barium silver oxide (BaAgO4) in P-1, no. 2 by PBEsol (remark: doubtful: it relaxed to a cell whose proportions differ from the given one's by over 8%) => shear sound speed (polycrystalline) 1.732 km s⁻¹, θ_D^el 231.7 K
InPS2Se2 in C2 by PBEsol => shear sound speed (polycrystalline) 1.698 km s⁻¹, θ_D^el 190.7 K
lanthanum cobalt indium boride (LaCo2In2B) in P4/mmm, no. 123 by PBEsol => shear sound speed (polycrystalline) 2.859 km s⁻¹, θ_D^el 369.1 K
Ti2PtPd in Cmmm by PBEsol => shear sound speed (polycrystalline) 2.675 km s⁻¹, θ_D^el 362.4 K